Calculated properties

Al3In3PAs5 [Cm], uniaxial [001] strain of -4.5%; GGA-PBEsol; mean electron effective mass: 0.07 electron masses